Computed values

[RPBE//r2SCAN+rVV10] (101)-oriented α-cristobalite SiO2 with 4.9 single surface silanol groups per square nanometer, etch step (*O)3Si(NH2) + HCl(g) → (*O)2SiCl(NH2) + *OH (HCl breaking the Si-O back bond), 1.63 nm² cell (remark: r2SCAN+rVV10 missed its lab check on barriers): barrier height ΔE‡ above the adsorbed pre-reaction complex = 1.65 eV, transition state energy ETS referenced to the free reactants = 1.60 eV, energy barrier for the reverse reaction = -0.08 eV, overall forward barrier (maximum energy rise between any two states in reaction order) = 1.73 eV
[rev-vdW-DF2//r2SCAN+rVV10] H-covered Si(001)-2×1 with rebonded SB steps, reaction SiCl2(g) + H* → SiHCl2* (insertion in a surface bond) at a surface Si atom that is rebonded to a step, 4.73 nm² cell (remark: not checked against measurements): ΔE‡ (from the adsorbed state) = 0.71 eV, relative energy of the transition state (zero = separated reactants) = 0.06 eV, activation energy for the back reaction = 1.85 eV, max(Ej − Ei) over all states i and later states j of the reaction path = 0.71 eV
[r2SCAN+rVV10] H-covered Si(001)-2×1, with one Ge atom in the nearest like top site that isn't bonded to the site, reaction H* + H* → H2(g) (recombinative desorption) at the two atoms of one dimer (Si-H and Si-H), 2.36 nm² cell (remark: this method missed its lab check on barriers): activation energy Ea = 2.68 eV, activation energy of the reverse reaction starting from the adsorbed products = 0.51 eV
[RPBE//r2SCAN+rVV10] Ge(001)-(2×1)-H surface with the in-plane lattice strained −3.0% from its unstrained value, reaction H* + H* → H2(g) (recombinative desorption) at the two atoms of one dimer (Ge-H and Ge-H), 2.41 nm² cell (remark: r2SCAN+rVV10 missed its lab check on barriers): activation energy Ea = 1.99 eV, activation energy of the reverse reaction starting from the adsorbed products = 1.15 eV
[RPBE//r2SCAN+rVV10] (111) surface of aluminum carrying 8.2 F per nm² on the terrace, etch step *AlF2 + *F → AlF3(g) (the Al is an adatom, and takes F from the terrace), 1.10 nm² cell (remark: not checked against measurements; another form of the site takes a further ligand with no barrier; other bonds change too; the saddle may be that of another motion): energy barrier from the start of the reaction path = 0.08 eV, effective barrier including desorption, defined as the largest rise from any state to a later state = 1.04 eV
[rev-vdW-DF2 on r2SCAN+rVV10 geometries] amorphous Si3N4, reaction Si-N + NH3 → Si-NH2 + H-N of one molecule with one Si-N bond, mean over 3 typical bonds (remark: barely checked against measurements; a learned potential made the glass; probably about 0.2 eV too low, to judge by coupled cluster on molecules; many such bonds gave no path; at some sites the attacked bond doesn't fully break; at some sites a higher saddle may lie on the way; at some sites it includes the molecule's move from another atom, where it may react more easily; at some sites the molecule is no longer intact at the start): reaction barrier measured from the molecule's most stable state beside the bond = 1.03 eV
[RPBE//r2SCAN+rVV10] F-covered monoclinic HfO2(-111), 18.3 F atoms/nm², etch step *HfF4 + HCl(g) → *HfF4-Cl + H (on 1 O) (HCl splitting its H-Cl bond), at a site where one Hf atom starts bonded to O at 1.96, O at 1.98, O at 2.22, F at 2.01, F at 2.05, F at 2.14, F at 2.34 Å, 1.31 nm² cell (remark: not checked against measurements; the surface is metastable, as it has a lower form): barrier height measured from the adsorbed state = 1.62 eV, apparent activation barrier relative to the separated reactants = 1.88 eV, energy barrier for the back reaction = -0.07 eV, largest cumulative energy rise between any state and a later one on the reaction pathway = 1.95 eV
[r2SCAN+rVV10] TiN(100) (clean surface), reaction [C4H9S]* + Ru(chd)(CO)3 → [C4H9S]Ru(chd)(CO)2* + CO (Ru(chd)(CO)3 = tricarbonyl(1,3-cyclohexadiene)ruthenium) at a full inhibitor layer of butanethiol (bound by BuSH → C4H9S* + ½ H2; 5.6 per nm²), 1.78 nm² cell (remark: not checked against measurements; from a constrained structure, not a true saddle; its electronic state is in doubt; the reference layer relaxed to a lower form): barrier height measured from the adsorbed state = 5.61 eV
[r2SCAN+rVV10] bare tetragonal SrTiO3(001), TiO2-ended, etch step HCl(g) → Cl (on 1 Ti) + H (on 1 O) (HCl splitting its H-Cl bond, starting over Ti and O), 1.21 nm² cell (remark: not checked against measurements; no saddle was found): energy barrier from the start of the reaction path = 0.00 eV
[HSE06-D3(BJ)//r2SCAN+rVV10] 4H-SiC(0001) with bilayer-height steps and H termination away from the reaction site, reaction SiCl3CH3(g) → SiCl2CH3* + Cl* (dissociative adsorption) at two neighbouring atoms of a step's edge (bare C and bare C), 2.62 nm² cell (remark: r2SCAN+rVV10 missed its lab check on barriers; a spin crossing wasn't calculated; the saddle may be that of another motion): ΔE‡ (from the adsorbed state) = 1.24 eV, relative energy of the transition state (zero = separated reactants) = 0.67 eV, activation energy for the back reaction = 2.22 eV, max(Ej − Ei) over all states i and later states j of the reaction path = 1.27 eV
[HSE06-D3(BJ)//r2SCAN+rVV10] pristine mixed-dimer-terminated InP(001)-2×4, reaction H2S(g) → SH* + H* (dissociative adsorption; SH goes to the In atom and H to the P atom) at the two atoms of one dimer (bare In and bare P), 2.77 nm² cell (remark: r2SCAN+rVV10 missed its lab check on barriers): ΔE‡ (from the adsorbed state) = 0.36 eV, relative energy of the transition state (zero = separated reactants) = -0.22 eV, activation energy for the back reaction = 0.98 eV
[ωB97M-V//r2SCAN+rVV10] amorphous Al2O3 with 7.2×10¹⁴ OH/cm², reaction O-H* + BCl3 → O-BCl2* + HCl, 1.11 nm² cell (remark: r2SCAN+rVV10 missed its lab check on barriers; a lower path may exist; includes a surface proton's move; one patch of a glass that a learned potential made; other bonds change too; the saddle may be that of another motion; the slab has a lower form): barrier height measured from the adsorbed state = 0.68 eV
[RPBE//r2SCAN+rVV10] fluorinated rutile TiO2(110), with 5.2 terminal F and 5.2 bridging F per nm², etch step *TiF2 + HCl(g) → *TiF2-Cl + H (on 1 O) (HCl splitting its H-Cl bond), at a site where one Ti atom starts bonded to O at 1.86, O at 1.90, O at 1.90, O at 2.02, F at 1.97, F at 1.97 Å, 1.15 nm² cell (remark: not checked against measurements; a lower path may exist; a surface atom is also pulled from its site; sensitive to the slab's thickness; the surface is metastable, as it has a lower form): barrier height measured from the adsorbed state = 1.88 eV, apparent activation barrier relative to the separated reactants = 1.94 eV, energy barrier for the back reaction = 0.93 eV, largest cumulative energy rise between any state and a later one on the reaction pathway = 1.94 eV
[rev-vdW-DF2//r2SCAN+rVV10] amorphous Ta2O5 with 4.7×10¹⁴ OH/cm², reaction C3H9OSi* + H* → C3H10OSi at a full inhibitor layer of (dimethylamino)trimethylsilane (bound by SiMe3(NMe2) + H* → SiC3H9* + C2H7N; 3.9 per nm²), 1.27 nm² cell (remark: r2SCAN+rVV10 missed its lab check on layers' densities and losses; one patch of a glass that a learned potential made; the slab has a lower form): reaction barrier = 1.09 eV, reaction energy to the adsorbed products = 0.50 eV, reaction energy including product desorption = 1.24 eV, gaseous product desorption energy = 0.74 eV
[r2SCAN+rVV10] hydroxylated (-111) surface of monoclinic ZrO2, with 4.5 bridging OH groups per nm², reaction O-H* + Hf(MeCp)2Me2 → O-Hf(MeCp)Me2* + MeCpH (Hf(MeCp)2Me2 = dimethylbis(methylcyclopentadienyl)hafnium), 1.33 nm² cell (remark: this method missed its lab check on barriers; a lower path may exist): barrier height measured from the adsorbed state = 1.15 eV, ΔETS (vs. separated reactants) = 0.03 eV
[ωB97M-V//r2SCAN+rVV10] a-Si2N2O (NH2: 1.7 nm⁻², OH: 3.4 nm⁻², NH: 3.4 nm⁻²), reaction O-H* + Si3H8 → O-SiH(SiH3)2* + H2, 1.18 nm² cell (remark: r2SCAN+rVV10 missed its lab check on barriers; its edge-sharing tetrahedra may be unusually reactive; one patch of a glass that a learned potential made; the slab has a lower form): barrier height measured from the adsorbed state = 1.61 eV, ΔETS (vs. separated reactants) = 0.92 eV
[r2SCAN+rVV10] hydrogen-covered Si(001)-(2×1) surface, apart from the reaction site, with one gallium atom in the nearest equivalent top-layer site that has no bond to the reaction site, reaction SiH2Cl2(g) → SiH2Cl* + Cl* (dissociative adsorption) at the two atoms of one dimer (bare Si and bare Si), no H on Ga, 2.36 nm² cell (remark: this method missed its lab check on barriers): ΔE‡ (from the adsorbed state) = 0.13 eV, relative energy of the transition state (zero = separated reactants) = -0.38 eV, activation energy for the back reaction = 2.06 eV, max(Ej − Ei) over all states i and later states j of the reaction path = 0.13 eV
[rev-vdW-DF2//r2SCAN+rVV10] LaF3(0001), ligand transfer F* + SiBr4 → Br* + SiFBr3, which hands Br to a top La atom (originally bonded to 9 F), 1.33 nm² cell (remark: r2SCAN+rVV10 missed its lab check on barriers): barrier height measured from the adsorbed state = 0.40 eV, apparent activation barrier relative to the separated reactants = -0.11 eV, Ea,rev (from the adsorbed products) = 1.02 eV, effective barrier including desorption, defined as the largest rise from any state to a later state = 0.51 eV
[r2SCAN+rVV10] HfF4 surface with (100) orientation, ligand transfer F* + BCl3 → Cl* + BFCl2, which hands Cl to a top Hf atom (originally bonded to 6 F), 1.52 nm² cell (remark: this method missed its lab check on barriers): barrier height measured from the adsorbed state = 0.29 eV, apparent activation barrier relative to the separated reactants = -0.31 eV, Ea,rev (from the adsorbed products) = 0.33 eV, effective barrier including desorption, defined as the largest rise from any state to a later state = 0.29 eV
[PBE0-D3(BJ) on r2SCAN+rVV10 geometries] amorphous SiOₓ with x = 1.5 (modelled as Si44O66), reaction Si-Si + NH3 → Si-NH2 + H-Si of one molecule with one Si-Si bond, at one 2.33 Å bond picked as typical, with the attacked Si bonded to 3 O and 1 Si, and the leaving Si to 1 O and 3 Si at angles of 104°, 108° and 114° to the bond (remark: barely checked against measurements; the glass is a bond-switching model; other bonds change too; probably about 0.2 eV too low, to judge by coupled cluster on molecules; the highest of 2 saddles; includes the molecule's move from another atom, where it may react more easily): reaction barrier measured from the molecule's most stable state beside the bond = 2.84 eV
[rev-vdW-DF2//r2SCAN+rVV10] AlN(0001) slab in which three of every four top aluminum atoms carry NH2 and the fourth carries NH3, reaction N-H* + HfCpCl3 → N-HfCl3* + CpH (HfCpCl3 = trichloro(cyclopentadienyl)hafnium), 1.00 nm² cell (remark: r2SCAN+rVV10 missed its lab check on barriers; the polar slab has an unscreened field; the saddle may be that of another motion): barrier height measured from the adsorbed state = 1.55 eV, ΔETS (vs. separated reactants) = 0.99 eV
[r2SCAN+rVV10] bare silicon (001) wafer surface, 2×1 reconstructed, reaction N (adatom) + Si (top layer) → N (top layer) + Si (adatom) (an adatom's exchange into the top layer), 2.36 nm² cell (remark: not checked against measurements; a bare dimer is flat rather than buckled in some state; its electronic state is in doubt): activation energy Ea = 1.13 eV, activation energy for the back reaction = 0.36 eV